HISS predicts that interstitially incorporated O close to where an amorphous HfO2 film meets a single layer of MoS2 (0.0 Å into the monolayer MoS2 from interface 2, bonded to 1 Hf + 1 S at charge 0, bonded to 1 Hf + 1 S at charge -2) (remark: one site in one model; shallow levels aren't counted; includes a wider rearrangement of the stack) has a most stable charge state for EF at the valence band maximum of monolayer MoS2 of 0.00 e and a stable charge state with the Fermi level at the conduction band minimum of monolayer MoS2 of -2 e.
HSE06+D3(BJ) predicts that Mo on Al's site near the interface of amorphous Al2O3 on monolayer MoS2 (2.0 Å into the amorphous Al2O3 from interface 1, at a site bonded to 4 O) (remark: one site in one model; shallow levels aren't counted; includes a wider rearrangement of the stack; the defect moves or rebonds away from this site) has a most stable charge state for EF at the valence band maximum of monolayer MoS2 of 3 e and a stable charge state with the Fermi level at the conduction band minimum of monolayer MoS2 of 1 e.